ScInAlN₃ (scandium indium aluminum nitride) in Imm2, -1.5% uniaxial strain along [100], other dimensions held by PBE => computed electronic band gap 1.81 eV
WMo3S4Te4 in Pm by MS2 => computed electronic band gap 0.63 eV
intermetallic Sc₂Nb₂AuCu in Cm by PBE => computed electronic band gap 0.00 eV
VTaLiNaO₆ in R3, +1.2% biaxial strain in the (11-20) plane by PBE => computed electronic band gap 2.20 eV
Ti₂CN in P3m1, -1.2% uniaxial strain along [0001] by PBE => computed electronic band gap 0.00 eV
TaW₂Si₆ (tantalum tungsten silicide) in C222 by optB88-vdW => computed electronic band gap 0.00 eV
Sn₃S₂Se₄, freestanding sheet by LDA => computed electronic band gap 0.79 eV
Sc₂AlN₃ (scandium aluminum nitride) in Immm, -0.5% biaxial strain in the (001) plane by PW91 => computed electronic band gap 0.46 eV
intermetallic TaW₄ in R3̄m by SCAN => computed electronic band gap 0.00 eV
A-type lanthanum oxide by GW (G0W0 from PBE) => computed electronic band gap 5.67 eV; vs measured: band gap = 6.0 eV (indirect, approximate)
TiPbO₂Se in P4/mmm by r2SCAN (remark: doubtful: the gap is so narrow that the bands may be crossed or inverted) => computed electronic band gap 0.06 eV
Sc₅InN₆ (scandium indium nitride) in P2/m by HSEsol => computed electronic band gap 1.47 eV
intermetallic TlGaBi₂ in P4/mmm by rSCAN => computed electronic band gap 0.00 eV
Pt₂Sn₂S₇Se in P3m1 by GLLB-SC => computed electronic band gap 0.95 eV
SnZnO₂ (tin zinc oxide) in P4mm by HSEsol => computed electronic band gap 2.24 eV
wurtzite aluminum nitride, +2% biaxial strain in the (0001) plane, other dimensions held by PBE => computed electronic band gap 3.58 eV; vs measured: unstrained AlN (wurtzite, P63mc): band gap = 6.2 eV (298 K)
LaLuAl₂O₆ (lanthanum lutetium aluminum oxide) in I4̄2m, +1% uniaxial strain along [110] by r²SCAN0+D4 => computed electronic band gap 6.49 eV
CsCl-type nickel monoaluminide, at 2 GPa by PBEsol => computed electronic band gap 0.00 eV; vs measured: NiAl (CsCl structure, Pm-3m) at ambient pressure: band gap = 0 eV (metallic, no gap)
ilmenite lithium niobate, -1.2% biaxial strain in the (0001) plane by HSE06@PBE => computed electronic band gap 5.87 eV; vs measured: unstrained LiNbO3 (R3c): band gap = 4.19 eV (ultraviolet reflectivity)
BaSrTi₂O₆ (BST50) in P4/mmm by PBEsol => computed electronic band gap 1.83 eV; vs measured: Ba0.5Sr0.5TiO3 (alloy, Pm-3m): optical gap = 3.96 eV (film)
Li6CdCl8 in Fm-3m by PBE0 => computed electronic band gap 6.50 eV
Ge₃Si₃N₈ in Imm2 by HSE06@PBE => computed electronic band gap 3.26 eV
MgCd₂Zn₂Te₅ (magnesium cadmium zinc telluride) in C2/m by optB88-vdW => computed electronic band gap 0.00 eV
CsRbMnHgF6 in P4/nmm by r2SCAN => computed electronic band gap 1.24 eV